Calculated properties

Ba₃FeN₃ (space group P6₃/m) by LDA → density of electronic states g(E) within roughly 0.4 eV on either side of the Fermi level 0.438 states/eV per atom, maximum atom-resolved spin moment 1.259 Bohr magnetons
ordered TiS₁.₇₅Te₀.₂₅ (space group Pm) by PBE+D3(BJ) → density of electronic states g(E) within roughly 0.4 eV on either side of the Fermi level 0.451 states/eV per atom
TaMo₃S₈ (space group P6̄m2) by PBE → density of electronic states g(E) within roughly 0.4 eV on either side of the Fermi level 0.172 states/eV per atom
C₅Si₇ (space group P3m1), at 1.5 GPa by vdW-DF → density of electronic states g(E) within roughly 0.4 eV on either side of the Fermi level 0.173 states/eV per atom